Computed values

compound	symmetry	case	lab value	method	result
intermetallic Cu12Zn3Sn	P4/mmm	at 16 GPa	-	GGA-PBEsol	volume 11.3 Å³ per atom
ordered Si0.125Ge0.875	P-4m2	+3% uniaxial strain along [001], other dimensions held	-	AM05	energy relative to the unstrained cell 7.160 meV/atom; uniaxial stress, positive in tension 3.255 GPa
ordered Hg0.8Zn0.2Se0.8Te0.2	Imm2	-2% biaxial strain in the (001) plane	-	SevenNet-l3i5 (machine-learned potential)	volume 30.1 Å³ per atom
VSiP	P4/nmm	-	-	GAM	volume 11.9 Å³ per atom
hexagonal WO3	P6/mmm	+1% biaxial strain in the (11-20) plane	unstrained WO3 (P21/c): electron mass = 0.9 m_e (298 K, approximate value)	MS-PBEl	mean electron effective mass 0.26 electron masses
Nb2Mo5Co	Pmmm	-	-	GGA-PBEsol	bulk modulus 246 GPa
intermetallic Mn4Co3Pt	P4/mmm	on the lattice of Mn4Co3Ni	-	LDA	net magnetic moment 1.97 μB per atom
ordered ScSb0.5As0.25P0.25	P-3m1	-	-	SevenNet-0 (machine-learned potential)	bulk modulus 76 GPa